Simulation summary

When hexagonal MoS₂(0001) grown on SnO₂(101) is calculated with r2SCAN+rVV10, the work of separation is 0.450 J/m², the shortest distance across is 2.88 Å and the interface dipole is -0.570 eV.
When Sr₃Sn₂O₇(100) grown on monoclinic Ga₂O₃(100) is calculated with r2SCAN+rVV10, the work of separation is 0.862 J/m², the shortest distance across is 1.96 Å and the interface dipole is -1.95 eV.
We ran r2SCAN+rVV10 on Fm-3m RbCl(100) on P-421m BaS3(001) and found that its work of separation is 0.157 J/m², its shortest distance across is 3.45 Å and its interface dipole is -0.437 eV.
When Fm-3m Li3Sb(110) on F-43m CdTe(110) is calculated with r2SCAN+rVV10, the work of separation is 1.04 J/m², the shortest distance across is 2.78 Å and the interface dipole is -0.0859 eV.
We ran r2SCAN+rVV10 on GaSb(100) grown on Sr₃As₄(110) and found that its work of separation is 1.02 J/m², its shortest distance across is 2.53 Å and its interface dipole is 0.935 eV.
When Zr(0001) grown on MgSb₂O₆(001), fit 3 is calculated with r2SCAN+rVV10 (remark: this method failed a lab check: work of separation), the work of separation is 5.91 J/m².
We ran r2SCAN+rVV10 on Ba₃As₂O₈(0001) grown on SnO₂(101), fit 2 and found that its work of separation is 0.477 J/m², its shortest distance across is 2.92 Å and its interface dipole is -0.957 eV.
When F-43m InP(110) on P42/mnm RuIn3(101) is calculated with r2SCAN+rVV10, the work of separation is 1.50 J/m², the shortest distance across is 2.40 Å and the interface dipole is 0.630 eV.
When AlP(111)B grown on Te₂O₅(100), fit 3 is calculated with r2SCAN+rVV10, the work of separation is 2.52 J/m², the shortest distance across is 1.62 Å and the interface dipole is -2.03 eV.
We ran r2SCAN+rVV10 on ZrSi(111) grown on BaCu₂O₂(112) (remark: this method failed a lab check: work of separation) and found that its work of separation is 2.13 J/m².
When R-3m NaHF2(01-12) on P3221 SiO2(01-11) is calculated with r2SCAN+rVV10, the work of separation is 0.973 J/m², the shortest distance across is 1.04 Å and the interface dipole is -0.0684 eV.
We ran r2SCAN+rVV10 on LiTa₃O₈(010) grown on BeS(100) and found that its work of separation is 1.95 J/m², its shortest distance across is 1.64 Å and its interface dipole is -0.307 eV.
When HfS₃(001) grown on BiTaO₄(010) is calculated with r2SCAN+rVV10, the work of separation is 0.254 J/m², the shortest distance across is 3.36 Å and the interface dipole is -0.124 eV.
We ran r2SCAN+rVV10 on Pnma La2TiO5(001) on I-42d CuGaSe2(110) and found that its work of separation is 1.17 J/m², its shortest distance across is 1.83 Å and its interface dipole is -2.03 eV.
We ran r2SCAN+rVV10 on Mg₂GeO₄(110) grown on LaScO₃(001) and found that its work of separation is 2.97 J/m², its shortest distance across is 1.79 Å and its interface dipole is 1.61 eV.
We ran r2SCAN+rVV10 on Bi₂OS₂(001) grown on CaF₂(111) and found that its work of separation is 0.294 J/m², its shortest distance across is 2.93 Å and its interface dipole is 0.185 eV.
We ran r2SCAN+rVV10 on R-3m RbLaSe2(10-11) on F-43m InP(110) and found that its work of separation is 0.451 J/m², its shortest distance across is 2.63 Å and its interface dipole is -1.58 eV.
We ran r2SCAN+rVV10 on Mg₃NF₃(100) grown on MgI₂(0001) and found that its work of separation is 0.226 J/m², its shortest distance across is 3.20 Å and its interface dipole is 0.0150 eV.
When hexagonal NbN(101̄0) grown on CoGa(110) is calculated with r2SCAN+rVV10, the work of separation is 2.19 J/m², the shortest distance across is 1.89 Å and the contact potential is 0.505 eV.
We ran r2SCAN+rVV10 on I4/m Nb5Te4(110) on P63/mmc TiSe(10-10) and found that its work of separation is 0.429 J/m², its shortest distance across is 2.78 Å and its contact potential is 0.0406 eV.
We ran r2SCAN+rVV10 on BaSe₃(001) grown on NaHF₂(011̄2) and found that its work of separation is 0.176 J/m², its shortest distance across is 3.00 Å and its interface dipole is 0.0784 eV.
When SrMg₂As₂(101̄1) grown on AlInAs₂(112) [zincblende (110)] is calculated with r2SCAN+rVV10, the work of separation is 0.596 J/m², the shortest distance across is 2.58 Å and the interface dipole is -1.26 eV.
We ran r2SCAN+rVV10 on SnSe(100) (Pnma) grown on CuSbS₂(001) and found that its work of separation is 0.440 J/m², its shortest distance across is 2.52 Å and its interface dipole is -0.405 eV.
When C2/c CaGa4O7(20-1) on P63/mmc BN(0001) is calculated with r2SCAN+rVV10, the work of separation is 0.183 J/m², the shortest distance across is 1.56 Å and the interface dipole is -0.153 eV.